First-principles data

SiO2 on 4H-SiC(1-100), C atom (bonded to 1 H at 1.10 Å and 3 Si at 1.86 to 1.87 Å; bonded to the added H; 1.1 Å into the 4H-SiC from the interface) at interstitial H (charge 0; spin moment 1 μB; 0.1 Å into the 4H-SiC from the interface) in a stack | hybrid DFT (HSE06) (remark: one small model of the interface) | C IAO charge (ground state): -1.00 e